Calculated properties

DFT-r2SCAN run on Ru self-diffusion along the coincidence interface of Ru(0001) with N-terminated TiN(111), matched at 16:13 surface cells, rotated by 13.9°, TiN strained by 0.3% and 0.3% (remark: this method missed its lab check; an idealized interface) finished: migration barrier of the Ru vacancy (along [2-1-10]) = 2.14 eV, migration barrier of the Ru vacancy (along [01-10]) = 2.14 eV, migration barrier of the Ru self-interstitial (along [2-1-10]) = 1.47 eV, migration barrier of the Ru self-interstitial (along [01-10]) = 1.47 eV